DFT results

crystal	case	functional	remark	result
clean, 2×1-reconstructed (001) face of silicon	band of the wag of AsH2 bonded to Ge (one mode per cell) at the reacting site after the step AsH3(g) → AsH2* + H* (at neighbouring atoms of two dimers in one row (bare Ge and bare Ge)), 2.4 nm² cell	r2SCAN+rVV10	not checked against measurements; this method's intensities are noisy on Si and Ge, and weak ones by twofold or more; the product may have lower forms	infrared intensity (per cell, field normal to the surface) 4.8 km/mol
Mn substituting for Sc at the Σ5 (310)[001] symmetric tilt grain boundary in L12 Al3Sc	substituting on the most open Sc site, one solute atom per 1.06 nm²	r²SCAN	not checked against measurements	segregation energy from a substitutional site in bulk Al3Sc (negative if bound) 0.26 eV
amorphous Si$_{3}$N$_{4}$ with surface densities of 4.3 NH$_{2}$ and 4.3 NH per nm²	HfCl4 adsorbed on a full inhibitor layer of butyltrihydroxysilane (bound by Si(nBu)(OH)3 + NH2* → SiC4H11O3* + NH3; 3.4 per nm²), less one molecule per cell,, 1.16 nm² cell, gas at 10 Pa	transition-state theory on ωB97M-V//r2SCAN+rVV10	not checked against measurements; one patch of a glass that a learned potential made; the reference layer relaxed to a lower form; the slab has a lower form; with estimated vibrations	log10 of the equilibrium fractional coverage by the intact molecule, ignoring reactions (250 °C) 0.0
the reaction HF* → F* + H* on Si/Ti-terminated C54-TiSi2(131) (axes a < b < c)	-	optB88-vdW//rev-vdW-DF2	not checked against measurements	reaction energy (each species adsorbed separately) -1.51 eV